DFT results

DFT (r2SCAN) gives MoIrP (Pnma) an iridium electric field gradient (V_zz) of 7.40 ×10²¹ V/m² and a η of the EFG at Ir of 0.70.
DFT (r2SCAN) gives ZnH2Se2O8 (P21/c) (absolute temperature 300 K) an ω at 50% κ_ph accumulation of 48 1/cm and an ω at 90% κ_ph accumulation of 160 1/cm.
r2SCAN+rVV10 predicts that orange mercury(II) iodide (P42/nmc) has a mercury electric field gradient (V_zz) of 2.72 ×10²¹ V/m², a η of the EFG at Hg of 0.31, a Hg quadrupolar coupling constant C_Q (absolute value) of 25.5 MHz and a highest ν_NQR(Hg) of 12.9 MHz.
r2SCAN with HSE06 band edges predicts that V on Ga's site in BaNdGaO4 (P212121) (remark: 4f levels left out) has a (-2/-3) triple acceptor level below the conduction band of 0.72 eV and a (-3/-4) transition level below the conduction band of 0.02 eV.
r2SCAN with HSE06 band edges predicts that a palladium antisite on the antimony site in LaPdSbO6 (P312) (Δμ from equilibrium with the host's decomposition products) has a defect formation energy E^f for a mid-gap Fermi level of 1.19 eV.
DFT (r2SCAN) predicts that V2IrSi2 (P4/mbm) has an iridium electric field gradient (V_zz) of 7.71 ×10²¹ V/m² and a η of the EFG at Ir of 0.00.
r2SCAN with spin–orbit coupling predicts that VCrMn (I4mm) has an orbital magnetic moment of chromium with spins along c of -0.011 μ_B, an orbital magnetic moment of manganese with spins along c of 0.010 μ_B, a chromium orbital moment m_orb for S ∥ a of -0.012 μ_B and a manganese orbital moment m_orb for S ∥ a of 0.008 μ_B.
DFT (r2SCAN) gives Sr8N4F3 (C2/m) a formation energy relative to the convex hull of 83 meV atom⁻¹, an atomization energy per atom of 4.12 eV per atom and a density of 4.41 g cm⁻³.
r2SCAN shifted to the HSE06 gap predicts that Ca6Rh5O15 (R32) has a RI at 589 nm of 1.82.
DFT (r2SCAN) gives Sc12Fe6Ga (Im-3) a number of interstitial electrons per formula unit of 0.25.
r2SCAN+U predicts that CuOsF6 (P-1) has an osmium electric field gradient (V_zz) of 21.1 ×10²¹ V/m² and a η of the EFG at Os of 0.06.
r2SCAN with HSE06 band edges predicts that interstitial Ti in zinc-blende CdS (F-43m) (remark: further charges may be stable) has a (+3/+2) triple donor level above the valence band of 1.20 eV and a (+3/+2) triple donor level below the conduction band of 0.91 eV.
r2SCAN with spin–orbit coupling gives Fr2MnTe2 (Ibam) a manganese orbital moment m_orb for S ∥ a of 0.030 μ_B and a Mn orbital magnetic moment (spin quantization axis along b) of 0.029 μ_B.
r2SCAN+rVV10 predicts that Fr2AgPuBr6 (Fm-3m) has a calculated band gap with SOC of 0.92 eV.
DFT (r2SCAN) predicts that Sr7Ca2 (P-31m) has a magnetization of 0.002 T and a spin polarisation P(E_F) of -15 %.
hybrid DFT (HSE06) gives electrons in the conduction band of β-germanium diselenide (P21/c) a Seebeck coefficient at 300 K and a carrier concentration of 1e+21 cm⁻³ of -25 uV/K.
DFT (r2SCAN) gives Sr3Pt2Ga3 (Cmcm) a platinum electric field gradient (V_zz) of 14.7 ×10²¹ V/m² and a η of the EFG at Pt of 1.
DFT (r2SCAN) gives NbFe2Ir (P4/mmm) an iridium electric field gradient (V_zz) of 4.86 ×10²¹ V/m², a η of the EFG at Ir of 0.00, an Ir quadrupolar coupling constant C_Q (absolute value) of 96.0 MHz and a highest ν_NQR(Ir) of 48.0 MHz.
r2SCAN with spin–orbit coupling gives ZrAl8C7 (R-3m) (remark: The undoped crystal's own electrons and holes change the coefficient by 10 μV/K or more up to 10²⁰ per cm³ at 300 K, up to 10²¹ at 600 K and up to 10²¹ at 900 K, and the second set's often at heavier doping and lower temperature too. Those values, of which some even have their sign reversed, hang on the overlap, and on giving electrons and holes the same relaxation time. r2SCAN can close a real gap. HSE06 gives these bands a gap of 0.30 eV) a Seebeck coefficient along c at zero doping and T = 300 K of 65 uV/K, a Seebeck coefficient along c at zero doping and T = 600 K of 121 uV/K and a Seebeck coefficient along c at zero doping and T = 900 K of 188 uV/K.
hybrid DFT (HSE06) gives the tungsten-oxygen pair (W(Hf)–O(i)) in baddeleyite-type hafnia a metastable (+4/+3) transition level above the valence band of 0.63 eV, a metastable (+4/+3) transition level below the conduction band of 5.09 eV, a metastable (+1/0) donor level above the valence band of 1.44 eV and a metastable (+1/0) donor level below the conduction band of 4.28 eV.
DFT (r2SCAN) predicts that GdMg (P4/mmm) has a lowest plasmon energy of 10.98 eV and an energy width ΔE of the hyperbolic window of 0.00 eV.
r2SCAN with spin–orbit coupling gives ScTiZnGa (F-43m) an orbital magnetic moment of titanium with spins along c of -0.019 μ_B.
DFT (r2SCAN) gives C15 Laves phase CeIr2 an iridium electric field gradient (V_zz) of -24.0 ×10²¹ V/m², a η of the EFG at Ir of 0.00, an Ir quadrupolar coupling constant C_Q (absolute value) of 473 MHz and a highest ν_NQR(Ir) of 237 MHz.
DFT (r2SCAN) predicts that the 193Ir Mössbauer spectrum of Mg8IrCu2 (C2/m) has an iridium quadrupole splitting Δ of -0.86 mm/s, an iridium electric field gradient (V_zz) of -5.37 ×10²¹ V/m² and a η of the EFG at Ir of 0.50.
HSE06 with spin–orbit coupling gives 2H-tungsten diselenide a Seebeck coefficient S_a of the undoped material at 600 K of -26 uV/K and a Seebeck coefficient along c at zero doping and T = 600 K of -587 uV/K.
r2SCAN with spin–orbit coupling gives KNdTe2 (R-3m) a Seebeck coefficient S_a of the undoped material at 600 K of 46 uV/K.
PBE0 gives a vacancy of O next to a vacancy of O in α-quartz GeO2 (P3121) (remark: v_O–v_O(+2) may not be converged) a (+2/0) transition level above the valence band of 3.15 eV.
r2SCAN+U predicts that Cu2CoF6 (Cc) (absolute temperature 300 K) has a lattice thermal conductivity of 1.4 W/m·K, an isotopically pure κ_ph of 1.4 W/m·K, a phonon thermal conductivity κ_ph in grains of size 100 nm of 1.3 W/m·K, a thermal diffusivity α (lattice only) of 0.46 mm²/s, a heat-capacity-weighted anharmonic phonon linewidth as a percentage of frequency of 7.5 and a percentage ratio of third-order to harmonic forces under classical thermal sampling of 22.
r2SCAN+rVV10 predicts that Au3Bi5Sb (P31m) has a gold electric field gradient (V_zz) of 8.01 ×10²¹ V/m², a η of the EFG at Au of 0.50, an Au quadrupolar coupling constant C_Q (absolute value) of 106 MHz and a highest ν_NQR(Au) of 55.1 MHz.
DFT (r2SCAN) predicts that Eu5Re2O12 (C2/m) has a Eu 5d contribution to N(E_F) in states per eV per Eu atom of 0.038, a Eu 4f contribution to N(E_F) in states per eV per Eu atom of 2.36, a Re 5d contribution to N(E_F) in states per eV per Re atom of 0.18 and an O 2p contribution to N(E_F) in states per eV per O atom of 0.063.
hybrid DFT (HSE06) gives Rb3BiF7 (Cm) a calculated direct gap E_g^dir of 1.50 eV and a calculated band gap with SOC of 1.41 eV.
HSE06 with spin–orbit coupling predicts that CaAgSeF (P4/nmm) has an intrinsic σ/τ along the a axis at 900 K of 4.3e-05 ×10¹⁸ per Ω m s and an intrinsic c-axis conductivity per unit relaxation time (σ_c/τ) at T = 900 K of 2.1e-05 ×10¹⁸ per Ω m s.